Simulation summary

We ran DFT-r2SCAN on a (110)-oriented surface of intermetallic Y2CuGa (space group P4/mmm) (9.7 Å film) and found that its average nearest-neighbor distance ⟨dNN⟩ is 2.874 Å, its vertical distance between the film's topmost and bottommost nuclei is 7.473 Å and its shortest nearest-neighbor distance is 2.778 Å.

When a (110)-oriented surface of intermetallic AgCu5 (space group Amm2) (4.4 Å film) is calculated with DFT-r2SCAN, the average nearest-neighbor distance ⟨dNN⟩ is 2.432 Å, the vertical distance between the film's topmost and bottommost nuclei is 3.203 Å and the shortest nearest-neighbor distance is 2.391 Å.

We ran DFT-r2SCAN on a (100)-oriented surface of intermetallic VCr7 (space group I4/mmm) (8.0 Å film) and found that its average nearest-neighbor distance ⟨dNN⟩ is 2.390 Å, its vertical distance between the film's topmost and bottommost nuclei is 6.152 Å and its shortest nearest-neighbor distance is 2.365 Å.

We ran DFT-r2SCAN on the (110) surface of HfPd2Ag (space group P4/mmm) (12.0 Å film) and found that its average nearest-neighbor distance ⟨dNN⟩ is 2.735 Å, its vertical distance between the film's topmost and bottommost nuclei is 9.853 Å and its shortest nearest-neighbor distance is 2.663 Å.

When a (0001)-oriented film of intermetallic Co3Pd (about 8 Å thick, with Cu for the outermost Pd) is calculated with DFT-PBEsol, the average nearest-neighbor distance ⟨dNN⟩ is 2.413 Å, the distance between the outermost atomic planes is 6.060 Å and the substituent–host nearest-neighbor distance in the film is 2.500 Å.

When the (0001) surface of U2N3 (space group P-3m1) (17.0 Å film) is calculated with DFT-PBEsol, the average nearest-neighbor distance ⟨dNN⟩ is 2.271 Å, the vertical distance between the film's topmost and bottommost nuclei is 15.36 Å and the shortest nearest-neighbor distance is 2.213 Å.

We ran DFT-r2SCAN on a (110)-oriented surface of intermetallic Hf2PdCu (space group P4/mmm) (4.6 Å film) and found that its average nearest-neighbor distance ⟨dNN⟩ is 2.644 Å, its vertical distance between the film's topmost and bottommost nuclei is 2.381 Å and its shortest nearest-neighbor distance is 2.632 Å.

When a two-dimensional crystal of hafnium trisulfide is calculated with DFT-r2SCAN, the average nearest-neighbor distance ⟨dNN⟩ is 2.324 Å, the distance between the outermost atomic planes is 5.852 Å, the lattice parameter along the a axis is 3.598 Å, the unit cell dimension b is 5.134 Å and the mean bond length at the Hf site for 8-fold coordination is 2.620 Å.

We ran rVV10 on a two-dimensional crystal of manganese iron sulfide (MnFeS2) (space group P-4m2) (1 layer) (remark: doubtful) and found that its average nearest-neighbor distance ⟨dNN⟩ is 2.279 Å, its distance between the outermost atomic planes is 2.608 Å and its lattice parameter along the a axis is 3.739 Å.

When a (110)-oriented film of intermetallic CaNbRh2 (about 9 Å thick (on the ordered crystal's own axes), with Sr for the outermost Ca) is calculated with DFT-PBEsol, the average nearest-neighbor distance ⟨dNN⟩ is 2.699 Å, the distance between the outermost atomic planes is 8.141 Å and the substituent–host nearest-neighbor distance in the film is 3.259 Å.

When a (110)-oriented surface of intermetallic Sc4ZrPd5 (space group P4/mmm) (9.1 Å film) is calculated with DFT-r2SCAN, the average nearest-neighbor distance ⟨dNN⟩ is 2.744 Å, the vertical distance between the film's topmost and bottommost nuclei is 7.078 Å and the shortest nearest-neighbor distance is 2.667 Å.

When a (10-10)-oriented surface of intermetallic Sr2Pt3Zn6 (space group P-62m) (6.7 Å film) is calculated with DFT-r2SCAN, the average nearest-neighbor distance ⟨dNN⟩ is 2.604 Å, the vertical distance between the film's topmost and bottommost nuclei is 4.642 Å and the shortest nearest-neighbor distance is 2.450 Å.